Simulation summary

PBEsol gives RuNi2Si6 (P-3m1) (+2.4% biaxial strain in the (0001) plane) a calculated bandgap of 0.00 eV.

PBE gives TiSiO4 (F-43m) a calculated bandgap of 4.14 eV.

GW (G₀W₀@PBE) predicts that WMo3S6Se2 (Pm) (+1% uniaxial strain along [010], other dimensions held) has a calculated bandgap of 1.25 eV.

HSE06 gives BiVSe4 (P-6m2) (biaxially strained by +1.5% in the (0001) plane) a calculated bandgap of 0.00 eV.